{"formula": "Ba1 La3 Se4", "sg": "Cmmm, #65", "xc": "r²SCAN+rVV10", "wavelength (dip in reflectance) [nm]": 460, "reflectance (dip in reflectance) [%]": 6}
{"formula": "Fe1 In4 Mg1", "sg": "Pmma, #51", "xc": "DFT (r2SCAN)", "plasma frequency [eV]": 3.28, "rms Fermi velocity [×10⁵ m/s]": 5.21, "resistivity times mean free path [×10⁻¹⁶ Ω m²]": 25.6, "lowest plasma frequency [eV]": 2.32, "highest plasma frequency [eV]": 4.21, "resistivity times mean free path along best axis [×10⁻¹⁶ Ω m²]": 16.4}
{"formula": "LaCu2AlSn", "sg": "P4/nmm", "xc": "DFT (r2SCAN)", "mean Bader basin volume (La) [Å³]": 22.7, "mean Bader basin volume (Cu) [Å³]": 19.9, "mean Bader basin volume (Al) [Å³]": 12.9, "mean Bader basin volume (Sn) [Å³]": 24.5}
{"formula": "Al1 Ca3 Mg2", "sg": "Cmmm, #65", "xc": "DFT (r2SCAN)", "states at the Fermi level [per eV per atom]": 0.64}
{"formula": "S2 Se1 Zr2", "sg": "C2/m, #12", "xc": "DFT (r2SCAN)", "mean Bader charge (Zr) [e]": 1.90, "mean Bader charge (Se) [e]": -1.18, "mean Bader charge (S) [e]": -1.31}
{"formula": "Ga1 N4 Zr6", "sg": "Cmcm, #63", "xc": "DFT (r2SCAN)", "bulk modulus [GPa]": 194}
{"formula": "Si1 Te5 Y5", "sg": "C2/m, #12", "xc": "r²SCAN+rVV10", "width of hyperbolic range [eV]": 0.04, "mean interband ε2 from 800 to 2500 nm": 2.4}
{"formula": "Cu1 Mg1 O8 P2 Sr1", "sg": "P-1, #2", "xc": "r²SCAN+U", "electrons per atom (filled shells, Cu 3d)": 9.2, "band centre from the valence band top (filled shells, Cu 3d) [eV]": -3.09, "electrons per atom (filled shells, P 3p)": 1.0, "band centre from the valence band top (filled shells, P 3p) [eV]": -5.15, "electrons per atom (filled shells, O 2p)": 5.1, "band centre from the valence band top (filled shells, O 2p) [eV]": -2.90}